First-principles data

Li2AuSn2(001) (space group I4_1/amd), slab thickness = 4.9 Å by r2SCAN+SOC → vacuum work function 3.4 eV
Al5GaSe6 (space group Cm) by r2SCAN+D3(BJ) (remark: doubtful) → CBM effective mass 0.44 m₀
Pt2Sn3(10-11) (space group R-3c), slab thickness = 11.1 Å by r2SCAN+SOC → vacuum work function 4.4 eV
Ba2SrAg (space group Pnma) by r²SCAN → volume 48 Å³/atom